Calculated properties

Within DFT-PBEsol, a neutral tantalum vacancy defect (Vac_Ta) (site 2 of 2) in TaCa3O6 (R-3) (40-atom simulation cell) is found to have a DOS within ~0.4 eV of E_F of 0.108 states/eV per atom.
Within PET-OMAD-S (machine-learned potential), the (001) surface of Al4CuPt (C2/m) (film 7.0 angstroms in thickness) is found to have a surface formation energy of 1.8 J/m2.
Within PET-OMAD-S (machine-learned potential), the (100) surface of NiMoSi (Pnma) (film 8.9 angstroms in thickness) is found to have a surface formation energy of 3.3 J/m2.
Within GW (G0W0 from PBE), the (100) surface of Zn2Ge3O8 (C2/m) (4.8 Å film) is found to have a calculated energy gap of 5.7 eV.